Q: What does rev-vdW-DF2 give for the Mo_Nb defect 0.7 Å beneath the Si-terminated (10-12) surface of NbSi2?
A: The closest molybdenum–niobium contact distance is 3.12 Å.